Calculated properties

[rVV10] PtTe5(100) slab (P2/m, No. 10), slab thickness = 15.3 Å (remark: doubtful: it includes the strain energy of another functional's geometry): surface energy = 0.4 J/m2
[SCAN+rVV10] Mo4NbTa2W2(100) slab (C2/m, No. 12), slab thickness = 19.3 Å (remark: doubtful: it includes the strain energy of another functional's geometry): surface energy = 3.7 J/m2
[r2SCAN meta-GGA] LaNi4Au (P-6m2), neutral Ni vacancy (6-fold site), 36-atom cell, from the pure elements (remark: doubtful): formation energy = 0.9 eV
[MACE-MPA-0 (machine-learned potential)] ScNiSn (Pnma): formation energy = -0.6 eV/atom
[DFT (PBEsol)] Al3Nb2Rh(10-10) slab (P63/mmc, No. 194), slab thickness = 4.5 Å: work function = 4.0 eV
[r2SCAN meta-GGA] RuSn2 (I4/mcm, No. 140), Mn dopant on a Ru site (MnRu), 1 in every 8 substituted: density of states within about 0.4 eV of the Fermi level = 0.536 states/eV per atom, spin polarisation near the Fermi level = -10.00 %, net spin moment of the cell = 4.61 μB, largest spin moment on one atom = 3.989 μB
[PET-MAD-S 1.6 (machine-learned potential)] BaCu2Pt3 (P6/mmm, No. 191), neutral Cu on the Pt site (CuPt), 36-site supercell, all Δμ = 0 relative to the elemental phases: formation energy = 0.7 eV
[GW (G₀W₀@r²SCAN)] AuBi2K2Rb3 (R-3m, No. 166), neutral vacancy on the Au sublattice (VAu), supercell size: 32 atoms (remark: doubtful): calculated widest gap near the Fermi level = 0.543 eV, calculated gap between filled and empty levels = 0.543 eV
[HSE06 hybrid DFT] O2SrZn(10-10) slab (P3121, No. 152), slab thickness = 16.3 Å: mean distance to the nearest neighbour = 2.035 Å, distance between the film's outermost nuclei = 15.30 Å, shortest distance between two atoms = 1.830 Å
[PBEsol+SOC] monoclinic HfO2 (P21/c, No. 14): calculated widest gap near the Fermi level = 3.920 eV, calculated gap between filled and empty levels = 3.920 eV; vs expt.: band gap = 5.7 eV (monoclinic)
[HSE06 hybrid DFT] Cs2MoOF5 (I4mm): volume = 22 Å³/atom
[r²SCAN-L] Al3Co2PtZr3(10-10) slab (P-62m, No. 189), slab thickness = 18.0 Å (remark: doubtful: it includes the strain energy of another functional's geometry): surface energy = 2.1 J/m2
[DFT (PBEsol)] Co3Ir6ScZr2 (C2/m, No. 12) (remark: doubtful: the cell and its end members may not have kept one structure): energy of mixing from ZrIr2Co and ScIr2Co in the P4/mmm structure = 3.294 meV/atom
[PET-OMat-S (machine-learned potential)] HfRh12Sc2Zr (I4/mmm, No. 139): shear modulus (Hill average) = 94.41 GPa, Young's modulus (Hill average) = 245.3 GPa, highest zone-centre vibration of the computed cell = 238.3 cm⁻¹, energy of mixing from ScZrRh6 and ScHfRh6 in the P4/mmm structure = -0.004 meV/atom, Poisson's ratio (Hill average) = 0.299, longitudinal speed of sound in a polycrystal = 5.505 km/s
[OFR2] Li3Ag8 (C2/m): calculated band gap = 0.0 eV
[r2SCAN meta-GGA] AlAuNiZr, film with its surfaces parallel to the (10-10) planes, ca. 11 Å thick: calculated band gap = 0.0 eV